Simulation summary

the gas-phase protolysis HfCl4 + HN(CH3)2 → Hf(N(CH3)2)Cl3 + HCl / ωB97X-D3(BJ) / first reactant's reacting Hf–Cl bond length 2.31 angstrom / Mayer bond order in reactant 1 of the Hf–Cl bond involved in the reaction 1.17 / Hirshfeld atomic charge on hafnium in reactant 1 0.66 e / H–N bond length (reacting bond, second reactant) 1.01 angstrom / Mayer bond order (MBO) of the reactive H–N bond in the second reactant 0.98
the transition state of the gas-phase ligand exchange HfCl4 + GeH4 → HfHCl3 + GeH3Cl, singlet path / ωB97X-D3(BJ) / bond-breaking Hf···Cl distance 2.58 angstrom / Hf-Cl Mayer bond order (breaking bond) 0.52 / bond-breaking Ge···H distance 1.88 angstrom / Ge-H Mayer bond order (breaking bond) 0.35 / r_Hf–H (forming bond) 1.91 angstrom / Mayer bond order of the forming Hf-H bond 0.55